Computed values

Compound & Space group & Functional & Formation energy [eV/atom] \\
\hline
rhombohedral CsRbS & R$\bar{3}$m & HSE06 hybrid DFT & -1.07 \\
tetragonal RbNa$_2$BN$_2$ & I4/mmm & rev-vdW-DF2 & -0.62 \\
Sb2BiPTe2Se4 & Cm & r²SCAN+D3(BJ) & -0.17 \\
cubic Ca$_2$AuAs & Fm$\bar{3}$m & PET-OMat-S (machine-learned potential) & -0.98 \\